Calculated properties

## bare amorphous Al2O3 substrate, C atom (in C2H3O2; bonded to 2 O and C) of reacted acetic acid (split into C2H3O2 (on Al) and H (on O)), coverage 0.90 × 10¹⁴ cm⁻²
r2SCAN+rVV10 results
remark: one small patch, and a learned potential made the glass; other products may be lower
length of the shortest carbon–oxygen bond: 1.23 Å
largest bond length d(C–O): 1.31 Å
length of the C–C bond: 1.50 Å
perpendicular height above the outermost heavy atom of the adsorbate-free substrate: 2.6 Å